Computed values

According to AM05, tetragonal Ge4 Ti1 V4 Zr1 (P4/m, No. 83) has an electronic DOS in a window of about ±0.4 eV centered on the Fermi energy of 0.645 states/eV per atom.
According to r²SCAN, a neutral vacancy on the C sublattice (next to 6 Mo) in trigonal C2 Ga2 Mo3 V1 (P3m1, No. 156) (32-atom cell) has an electronic DOS in a window of about ±0.4 eV centered on the Fermi energy of 0.527 states/eV per atom.